We ran PBE0-D3(BJ)//ωB97X-D3(BJ) on the reactant adduct in the vapor-phase protolysis step IrCl(CO)3 + N2H4 → Ir(NH2NH)(CO)3 + HCl (multiplicity: singlet) (remark: not checked against measurements) and found that its ΔH(298 K) relative to separated reactants is -34.2 kJ/mol. When RuO4 adsorbed on the clean Rh(111) surface (molecular adsorbate, areal density 1.01 nm⁻²) is calculated with r2SCAN+rVV10 (remark: this method missed its lab check; partly dissociated, with a bond stretched by over 18%; at best metastable, as a reacted form is lower in r2SCAN+rVV10), the E_slab+ads − E_slab − E_ads,free is -3.56 eV. When H⁻ formation via the gas-phase ion-pair process TiH + e → H⁻ + Ti⁺ + e is calculated with r2SCAN-D4//ωB97X-D3(BJ) (remark: not checked against measurements), the thermodynamic threshold energy at 0 K is 8.42 eV. We ran harmonic transition-state theory on RPBE//rev-vdW-DF2 on the reaction CH2CH* → CH2C* + H* on Al/Rh-terminated RhAl(110) and found that its log10 of the forward rate constant in s⁻¹ at 200 °C is 7.6, its log10 of the forward rate constant in s⁻¹ at 300 °C is 8.6, its log10 of the forward rate constant in s⁻¹ at 400 °C is 9.3 and its log10 of the reverse rate constant in s⁻¹ at 300 °C, per site at unit coverages is 9.6. We ran HSE06 on r2SCAN geometries on an O atom (bonded to 2 In and 2 Zn; 3.21 Å from the defect) at an O vacancy (charge +2; the missing O was bonded to 3 In; nearest metals In at 2.1 Å, In at 2.4 Å, In at 2.5 Å, Ga at 3.1 Å and Zn at 3.5 Å) in a-In–Ga–Zn–O with cation ratio In:Ga:Zn = 5:1:3 (remark: such values missed their lab check; a learned potential made the glass) and found that its ¹⁷O NMR quadrupolar coupling parameter C_Q is -2.76 MHz. We ran r2SCAN+rVV10 on the reaction O-[C4H12NSi]* + AlMe3 → O-AlMe2* + [C4H12NSi]Me (AlMe3 = trimethylaluminium) at a full inhibitor layer of bis(dimethylamino)dimethylsilane (bound by SiMe2(NMe2)2 + H* → SiC4H12N* + C2H7N; 2.1 per nm²), less one molecule per cell, on OH-terminated amorphous SiO2 (4.1 OH nm⁻²) (1.45 nm² of surface per supercell) (remark: one patch of a glass that a learned potential made; the reference layer relaxed to a lower form; the slab has a lower form) and found that its net Bader charge of the reacting O atom at the TS is -1.71 e, its net Bader charge of the reacting Si atom at the TS is 2.98 e, its net Bader charge of the reacting Al atom at the TS is 2.43 e and its net Bader charge of the reacting C atom at the TS is -0.79 e. When CH2CCH(a) → CHCCH(a) + H(a) on the W(110) facet is calculated with rev-vdW-DF2 (remark: not checked against measurements), the reaction energy relative to isolated adsorbed species, without coadsorbate interactions is -0.21 eV. When an isolated neutral Zn–Nb atom pair (collision: head-on, energy: CM frame, electronic state: lowest found) is calculated with scalar-relativistic CCSD(T) (remark: not checked against measurements; less sure, as one determinant describes the pair poorly), the r_min at 10 eV is 1.625 angstrom. When an O atom (neighbours Zn at 1.92 Å (which has 5 O), Zn at 1.98 Å (5 O), Zn at 2.01 Å (4 O), In at 2.19 Å (5 O)) in amorphous In-Ga-Zn oxide (In:Ga:Zn = 1:1:2) (defect-free, quenched sample 3, 1 eV broadening, energy scale calibrated to ZnO's measured peak) is calculated with LAK with a full core hole on r2SCAN geometries (remark: not checked against measurements; a learned potential made the glass), the O K-edge absorption cross section at the 1st of 3 peaks is 0.81 Mb, the O K-edge XANES peak height (absolute cross section, 2nd of 3 peaks) is 0.85 Mb and the maximum cross-section of the 3rd of 3 peaks in the O K-edge absorption spectrum is 0.82 Mb. When monoclinic P21/c ZrO2 with 6.25% cation-site Sc doping and 1.56% of O sites vacant for charge compensation (Zr30Sc2O63 SQS supercell, one configuration, matched to the polar phase's (111) plane at +3% biaxial strain, own lowest-energy orientation) is calculated with HSE06 on r2SCAN+rVV10 geometries (remark: not checked against measurements; the polar phase is strongly distorted), the highest occupied level relative to that of the polar Pca2_1 film, aligned at the anions is -0.19 eV and the conduction-band offset relative to the polar Pca21 film (anion-aligned) is -0.27 eV. We ran r2SCAN+rVV10 on the initially bare monoclinic HfO2 (-111) surface after exchanging 5.3 O nm⁻² for 2 Cl apiece (periodic surface cell, 1.31 nm² in area) (remark: a rebuilt layer, which a real surface needn't reach; from a provisional projection) and found that its pre-modification mean ICOHP of the back bonds to O that survive, at surface Hf that becomes bonded to 1 added Cl is -4.54 eV and its post-modification mean ICOHP of surviving back bonds to O at surface Hf bonded to 1 added Cl is -4.59 eV. When the reaction SiCl2F* → SiClF* + Cl* on Si-terminated C49-TiSi2(021) (axes a < c < b) is calculated with rev-vdW-DF2 (remark: this method missed its lab check; the barrier may be too low, as DFT didn't follow the whole path), the transition-state energy relative to the adsorbed reactant is 0.42 eV. We ran r2SCAN on ZnO (P63mc) with Si on 1.39% of the Zn sites (5.9×10²⁰ cm⁻³) (periodic array of neutral dopants, at the undoped r2SCAN lattice, no spin-orbit coupling) (remark: the same calculation in HSE06 missed its lab check) and found that its computed band gap change of the undoped host at the same electron concentration in a jellium background is -0.025 eV, its increase in the absorption threshold energy on adding the same number of electrons to the undoped host in jellium is 1.335 eV, its Drude effective mass of the pure host with as many conduction electrons on a homogeneous positive background is 0.469 m0 and its bare plasma frequency ωp of the dopant-free host with equally many electrons in jellium is 1.86 eV. When the intrinsic I1 fault on the (0001) plane in Ru (ruthenium) (P6_3/mmc) (stretched by 3% perpendicular to the plane, with the work term for that constant stress included) is calculated with r2SCAN (remark: rough), the expansion normal to the fault plane is 0.04 angstrom. When MnP-type zirconium monotelluride (r²SCAN geometry, b < c < a setting) is calculated with r2SCAN + Boltzmann transport with a constant mean free path (remark: this method missed its lab check), the ordinary low-field Hall coefficient RH for B ∥ a at 295 K (negative for electrons) is -18.3 ×10⁻¹⁰ m³/C, the ordinary RH (B ∥ b, B → 0, 295 K) is 9.75 ×10⁻¹⁰ m³/C, the low-field ordinary Hall coefficient RH at 295 K for B ∥ c is -26.0 ×10⁻¹⁰ m³/C and the directionally averaged low-field Hall coefficient R0 at T = 295 K is -11.5 ×10⁻¹⁰ m³/C. When Re on Al's site in wurtzite AlN (P63mc) (in its lowest form at each charge) is calculated with r2SCAN (remark: not checked against measurements), the lowest principal value of the elastic dipole tensor for q = +1, EF = E_VBM (positive = expansive) is 4.4 eV, the middle principal elastic dipole moment at charge +1, Fermi level at VBM (sign convention: positive expands the crystal) is 6.2 eV and the largest elastic dipole eigenvalue at charge +1, Fermi energy at the valence-band maximum (positive if the lattice expands) is 6.7 eV. We ran r2SCAN+rVV10 on a gain peak (mostly the Ge-H stretch of GeH bonded to three Si) in the infrared difference spectrum (after less before, reacting groups only, field normal to the surface, 20 cm-1 line width) of the step GeH4(g) → GeH3* + H* (at neighbouring atoms of two dimers in one row (bare Ge and bare Ge)) on clean Si(001)-2×1 (2.4 nm² cell) (remark: the product may have lower forms) and found that its ω_harm is 2054 cm⁻¹. We ran r2SCAN with HSE06 band edges on a B_P center in zinc-blende aluminum phosphide (F-43m) (using elemental reference phases for the atomic chemical potentials) (remark: not checked against measurements) and found that its defect formation energy E^f for a mid-gap Fermi level is 4.04 eV and its energetically most favorable charge state, Fermi level halfway between VBM and CBM is -1 e. We ran ωB97M-V/SMD//B3LYP-D4 on the second transition state in the aqueous oxidation of the Si-C bond of Si(OH)3-CH2SiH3 (a cluster model of SiC or SiCO) by peracetic acid (3 further explicit waters, etchant at 1 mol/L, multistep oxidation; at this point: C-O forms, Si-C breaks, O-O breaks and 3 H transfers) (remark: probably too high, as this functional overestimates saddles with a long O-O bond) and found that its Wiberg bond order (WBO) of the silicon–carbon bond to the leaving group is 0.46, its IAO charge on the central Si atom is 1.83 e and its partial charge on the leaving carbon from intrinsic atomic orbital analysis is -0.97 e. When gaseous Pd(PMe3)⁺ (doublet, cation of: (trimethylphosphine)palladium) is calculated with ωB97X-D3(BJ), the zero-point vibrational energy is 3.142 eV. When Ge (Fd-3m) doped with 1.85 at.% substitutional Sb (8.1×10²⁰ cm⁻³) (non-SOC calculation, ordered array of neutral impurities, host at its undoped r2SCAN lattice constants, conduction band edge defined at L) is calculated with HSE06 on r2SCAN geometries (remark: this method missed its lab check; the band edge that is followed isn't the host's outermost in this method), the computed doping-induced change in the separation of the host-like conduction and valence band edges is -0.028 eV. When a neutral Be atom on In's site in mixed-dimer (2×4) reconstruction of clean InP(001) (slab model with a 2.77 nm² lateral cell) is calculated with HSE06-D3(BJ)//r2SCAN+rVV10 (remark: r2SCAN+rVV10 missed its lab check), the ΔE_seg(L6→L1, the top layer), negative for favourable segregation is 0.73 eV, the segregation energy from the sixth atomic layer to the second atomic layer (a fourfold site next to two cations) (negative if favourable) is 0.15 eV, the segregation energy from the sixth atomic layer to the second atomic layer (a threefold site next to one cation) (negative if favourable) is 0.02 eV and the E_seg(6→4), negative = favourable is -0.19 eV. When hexagonal MoS2 (2H, P63/mmc) with 12.5% Re occupancy of the Mo site (2.3×10²¹ Re atoms/cm³) (layered crystal in bulk form, neutral dopant superlattice, r2SCAN+rVV10 cell parameters of the undoped host, SOC excluded) is calculated with LAK on r2SCAN+rVV10 geometries (remark: not checked against measurements), the net magnetisation per impurity atom is 0.84 μ_B, the spin magnetic moment at the Re site is 0.44 μ_B and the local magnetic moment on the neighbors of Re is 0.02 μ_B. When HCl adsorbed on Al-terminated θ-CuAl2(001) precovered with 5.5 Cl per nm² (1.46 nm² cell) is calculated with RPBE//rev-vdW-DF2 (remark: the same calculation in rev-vdW-DF2 missed its lab check on clean surfaces; an adsorbed state may be short-lived), the chemisorption or physisorption energy (negative if bound) is 0.04 eV.